First-principles data

## VNbO₄ in Cmmm, orthorhombic, ε_biax = +3% in the (001) plane
r2SCAN meta-GGA results
lattice constant a: 6.767 Å
lattice parameter b: 6.877 Å
unit-cell edge length c: 2.969 Å
crystallographic density D_x: 4.997 g/cc
average distance from each atom to its closest neighbor: 2.002 Å
shortest V–neighbor distance in the first coordination shell: 2.010 Å

## MgZnNF in P3m1, trigonal
DFT (PBEsol) results
lattice constant a: 3.465 Å
unit-cell edge length c: 5.216 Å
crystallographic density D_x: 3.756 g/cc
average distance from each atom to its closest neighbor: 1.939 Å

## CuGaOSe in R3m, rhombohedral
DFT (PBEsol) results
lattice constant a: 3.538 Å
unit-cell edge length c: 17.83 Å
crystallographic density D_x: 5.885 g/cc
average distance from each atom to its closest neighbor: 2.126 Å
shortest Cu–neighbor distance in the first coordination shell: 2.065 Å
maximum first-shell bond length around copper: 2.294 Å

## WMoSe4 in P-6m2
PBE+D3(BJ) results
lattice constant a: 3.279 Å
unit-cell edge length c: 12.76 Å
crystallographic density D_x: 8.324 g/cc
average distance from each atom to its closest neighbor: 2.532 Å
shortest Mo–neighbor distance in the first coordination shell: 2.528 Å
maximum first-shell bond length around molybdenum: 2.528 Å